| compound | system | functional | remark | E_form (q = +2, most stable site) [eV] | E_form (q = 0, most stable site) [eV] |
|---|---|---|---|---|---|
| oxygen vacancy, low-density amorphous InGaZnO4, 4.75 g/cc | 168-atom model no. 7, EF = E_CBM, chemical potential from ½O2 | DFT-HSE06 | a learned potential made the glass; not checked against measurements | 2.80 | 2.45 |